{"formula": "CsAuI2", "sg": "#194", "xc": "HSE06+D3", "theoretical direct band gap [eV]": 2.98, "theoretical electronic band gap Eg with SOC included [eV]": 2.37, "mass density [g/cm^3]": 5.99, "formation energy with respect to competing phases [meV/atom]": 153}